## TiAuGeSi [#129]
DFT-LDA results
remark: doubtful: it includes the strain energy of another functional's geometry
formation energy: -0.32 eV per atom

## HgCdSTe [#160]
PET-OMAD-S (machine-learned potential) results
formation energy: -0.27 eV per atom

## AuCuCoSn [Pmmm]
OFR2 results
remark: doubtful: it includes the strain energy of another functional's geometry
formation energy: 0.09 eV per atom

## SnZnTeSe [#156]
r2SCAN+rVV10 results
formation energy: -0.34 eV per atom

## Ni3Sb [P63/mmc]
HSE06 hybrid DFT results
remark: doubtful: it includes the strain energy of another functional's geometry
formation energy: -0.17 eV per atom
expt.: Ni3Sb (δ, Pmmn): formation enthalpy = -75.3 kJ/mol

## TaSi2 [#62]
optB86b-vdW results
remark: doubtful: it includes the strain energy of another functional's geometry
formation energy: -0.36 eV per atom
expt.: TaSi2 (P6222): formation enthalpy = -119.3 kJ/mol (298 K)

## Hf2CuPd [#99], (1+1) SL
rSCAN results
formation energy: -0.44 eV per atom

## LaPtCuZn2 [#129]
r2SCAN meta-GGA results
formation energy: -0.59 eV per atom

## TiCo2Cu [#123]
DFT-LDA results
formation energy: -0.29 eV per atom

## FeNi5 [Cmmm]
PET-OMat-S (machine-learned potential) results
formation energy: -0.06 eV per atom

## Mo2AsP [#25], (2+2) SL
r2SCAN meta-GGA results
formation energy: -0.48 eV per atom

## Mo6MgCd [#200], (1+1) SL
DFT (PBEsol) results
formation energy: 0.28 eV per atom

## Ga3P2As [#119]
MS2 results
remark: doubtful: it includes the strain energy of another functional's geometry
formation energy: -0.38 eV per atom

## purple gold (AuAl2)
DFT-LDA results
remark: doubtful: it includes the strain energy of another functional's geometry
formation energy: -0.45 eV per atom
expt.: formation enthalpy = -30.2 kcal/mol (298 K)

## Sr2AuBi [Fm-3m]
PET-MAD-S 1.6+D3(BJ) (machine-learned potential) results
formation energy: -0.98 eV per atom

## ZrTaV4 [Pmma], 2 + 2 superlattice
DFT (PBEsol) results
formation energy: -0.02 eV per atom

## Zn4S2TeSe [#17], (2+2) SL
PET-OMat-S (machine-learned potential) results
formation energy: -0.68 eV per atom

## C14 Nb2Co3Si
MACE-MPA-0 (machine-learned potential) results
formation energy: -0.47 eV per atom

## Pt2Cu3Ag3 [#166], (2+2) SL
PET-OMat-S (machine-learned potential) results
formation energy: -0.02 eV per atom

## Y2RuZnC [#123]
r2SCAN meta-GGA results
formation energy: -0.51 eV per atom

## Mn2Ga2Se5, atomically thin sheet
DFT-LDA results
remark: not the ground state; doubtful: it includes the strain energy of another functional's geometry
formation energy: -0.27 eV per atom

## Ti3Ge [#223]
DFT (PBEsol) results
formation energy: -0.47 eV per atom

## NbMoAs2 [#44], (1+1) SL
DFT (PBEsol) results
formation energy: -0.51 eV per atom

## Fe2B [#140]
RPA@PBEsol results
remark: doubtful: it includes the strain energy of another functional's geometry
formation energy: -0.23 eV per atom
expt.: formation enthalpy = -17 kcal/mol (298 K)